Computed values

With LDA on r2SCAN geometries, we obtain for the γ-line for a rigid shift of 1/2[1-11] on the (110) plane of molybdenum in Im-3m, #229 (ε_∥ = −2% (biaxial, in-plane, tension positive)) (remark: not checked against measurements) a unstable stacking fault energy (relaxed only along the normal) of 1410 mJ/m².